ordered ZnGeAs₁.₅P₀.₅ (C2, monoclinic) by DFT (r2SCAN) (remark: signs depend on the cell's orientation) → electronic term of the EO tensor element r61 3.55 pm/V, electronic term of the EO tensor element r12 3.43 pm/V, electronic term of the EO tensor element r43 -3.16 pm/V, electronic term of the EO tensor element r32 -3.14 pm/V, electronic term of the EO tensor element r41 -2.77 pm/V, electronic term of the EO tensor element r63 -2.62 pm/V
In₂MgO₆Ti (R3, rhombohedral) by DFT (r2SCAN) (remark: signs depend on the cell's orientation) → electronic term of the EO tensor element r33 0.09 pm/V, electronic term of the EO tensor element r13 -0.12 pm/V, electronic term of the EO tensor element r11 -0.95 pm/V, electronic term of the EO tensor element r51 -0.13 pm/V, electronic term of the EO tensor element r22 -0.26 pm/V, electronic term of the EO tensor element r41 0.00 pm/V